A N–Zn defect pair (N$_{O}$–Zn$_{Ga}$) in InGaZnO$_4$ (P2/m, no. 10) (Ga and Zn ordered in rows, charge +3, spin 1/2, on the O site with 1 Ga and 3 In at a mean 2.15 Å, about C1 symmetry, nucleus: O with 1 N at 1.34 Å, 1 Zn at 2.10 Å and 1 In at 2.32 Å, 1.34 Å from the atom with the most spin) was studied in PBEsol on HSE06 geometries, where its ¹⁷O A$_{iso}$ equals -7.98 MHz, its ¹⁷O dipolar hyperfine coupling T (A∥ = a$_{iso}$ + 2T) equals -31.5 MHz, its ¹⁷O quadrupole coupling constant equals -10.5 MHz and its integrated spin magnetization in the atom's Voronoi volume equals 0.186 electrons. Within a collision-limit estimate on r2SCAN-D4//PBE0-D3(BJ), the gas-phase reaction PtI2 → PtI + I (remark: not checked against measurements; spin-orbit coupling is treated only roughly; the program warned about an electronic state) is found to have an upper-limit estimate of log10(k$_∞$ / s⁻¹) at T = 200 °C of -13.0, an upper-limit estimate of log10(k$_∞$ / s⁻¹) at T = 300 °C of -7.8 and an upper-limit estimate of log10(k$_∞$ / s⁻¹) at T = 400 °C of -4.1.